r²SCAN gives an In atom (bonded to 6 O; 3.71 Å from the defect) at interstitial H (charge -1; as H on metal; nearest metals Zn at 1.7 Å, In at 1.8 Å, Zn at 2.8 Å, In at 2.8 Å and Ga at 2.9 Å) in InGaZnO₄ with an amorphous structure (remark: such values missed their lab check, which had only other elements; a learned potential made the glass; usually not the lowest form at this charge) a quadrupole coupling C_Q of ¹¹⁵In of -321 MHz and a field-gradient asymmetry η of 0.67.